rubidium strontium bismuth bromide RbSrBiBr6 (#149) / CAM-B3LYP (remark: without LO-TO splitting) / highest optical phonon frequency at Γ: 154 cm-1
NaLaScNbO6 (R3) / HSE (remark: doubtful: the cell and its end members may not have kept one structure) / energy relative to the composition-weighted average of NaLa2NbO6 and NaSc2NbO6 in their R3 forms: -12.84 meV atom⁻¹
Se6TeZr2 (#12) / rVV10 / lowest optical phonon frequency at Γ (imaginary shown as negative): 41.59 cm-1
Nb-Pt-Ga compound NbPt6Ga (#123) / GGA-PBEsol / mean atomic volume: 15 A^3/atom
AcO6ScTe (#149), -2% uniaxial strain along [0001] / GGA-PBEsol / strain energy Es: 2.112 meV atom⁻¹ / σ (uniaxial, tension positive): -2.097 GPa
Nb-V-Rh compound Nb2VRh (#123), +4.5% biaxial strain in the (001) plane, other dimensions held / SG4 / lowest optical phonon frequency at Γ (imaginary shown as negative): 109.0 cm-1
Al3AsP2 (#44) / GGA-PBEsol / ΔEf: -0.5 eV/atom
Ba2Ca2GeSiTe8 (#6) / GW (G0W0 from r2SCAN) / theoretical smallest direct gap: 1.865 eV
cadmium tin selenide CdSn3Se4 (#123), +4.5% shear strain between [100] and [001] / r²SCAN (remark: without LO-TO splitting) / highest optical phonon frequency at Γ: 148 cm-1
Au2S3SnTeZn (#8) / GGA-PBEsol / DOS near EF (about ±0.2 eV): 0.200 states/eV per atom
Ti-Cu compound TiCu3 (#139), on the lattice of TiAl3 / LDA / net magnetization: 0.0 μ_B/atom
Mg-Ir-In compound MgIr2In (#123) / vdW-DF2 / DOS near EF (about ±0.2 eV): 0.346 states/eV per atom / average vF: 7.458 10⁵ m/s
BiIn2Pt4SbTi4 (#82) / DD-r2SCANH+SOC / theoretical smallest direct gap: 1.058 eV
barium magnesium oxide BaMg3O4 (#65) / MACE-MPA-0 (machine-learned potential) (remark: without LO-TO splitting) / highest optical phonon frequency at Γ: 560 cm-1
Ag4Fr2Rb2SeTe3 (#8) / PET-MAD-S 1.6+D3(BJ) (machine-learned potential) / mean atomic volume: 35 A^3/atom
hafnium iridium aluminum silicide Hf3IrAl3Si2 (#189) / rVV10 / ΔEf: -0.6 eV/atom
SiH3Br (Pmn21) / PET-MAD-S 1.6+D3(BJ) (machine-learned potential) / mean atomic volume: 19 A^3/atom
RbY2CsS4 (P-6m2) / GGA-PBEsol / harmonic mean of the directional hole effective masses: 0.762 m_0 / arithmetic mean of the Voigt and Reuss shear moduli: 27.62 GPa / VRH Young's modulus: 69.02 GPa / elastic stiffness coefficient c11: 83.46 GPa / elastic stiffness coefficient c12: 28.23 GPa
Hf-Ir-Au compound Hf4IrAu (#123) / GGA-PBEsol / mean atomic volume: 19 A^3/atom
Sr-Mg-Pd compound SrMg5Pd2 (#71) / r2SCAN+D3(BJ) / mean atomic volume: 22 A^3/atom
sodium barium arsenide NaBaAs (#216), on the lattice of NaBaSb / SCAN0 / theoretical energy band gap: 2.0 eV
hafnium titanium telluride HfTiTe4 (#10), at 1.5 GPa / HSE06+D3(BJ) (remark: without LO-TO splitting) / highest optical phonon frequency at Γ: 284 cm-1
LuCu4In (F-43m), +1.2% biaxial strain in the (001) plane / HSE / lowest optical phonon frequency at Γ (imaginary shown as negative): 103.7 cm-1
hafnium tantalum nitride Hf3TaN4 (#25), +1.5% uniaxial strain along [100] / r²SCAN / longest center-to-vertex distance in the Hf coordination polyhedron: 2.288 angstrom / average Poisson strain: -0.307 %
full-Heusler Co2FeGe / r²SCAN (remark: without LO-TO splitting) / highest optical phonon frequency at Γ: 252 cm-1
AlLiO8Se2 (#12) / r²SCAN / electron effective mass: 0.58 m_0
copper cadmium arsenide CuCdAs (#186), on the lattice of CuZnAs / r²SCAN / lowest optical phonon frequency at Γ (imaginary shown as negative): -39.01 cm-1
Ba-Pt-Zn compound Ba2Pt2Zn (#166), on the lattice of Ba2Rh2Zn / rMS-RPBEl / DOS near EF (about ±0.2 eV): 0.505 states/eV per atom
zirconium titanium vanadium oxide Zr2Ti3VO2 (#44), -3.6% uniaxial strain along [010] / GGA-PBEsol / mean atomic volume: 14 A^3/atom
lead zinc telluride PbZn3Te4 (#160) / WC (remark: doubtful: it includes the strain energy of another functional's geometry) / ΔEf: -0.3 eV/atom
Ag2CuAl (P4mm) / BLYP / mean atomic volume: 17 A^3/atom
Sr2CuO4 (I4/mmm), at 4 GPa / r2SCAN+D3(BJ) / DOS near EF (about ±0.2 eV): 0.248 states/eV per atom